At the PBEsol level, Te diffusion along the Σ9 (221)[1-10] symmetric tilt grain boundary in fcc Ag (remark: the same calculation in r2SCAN missed its lab check; may depend on the cell's width) shows an activation energy in the easiest direction minus the bulk value of -0.78 eV and an activation energy in the easiest direction minus the bulk value, plus the segregation energy of -1.13 eV.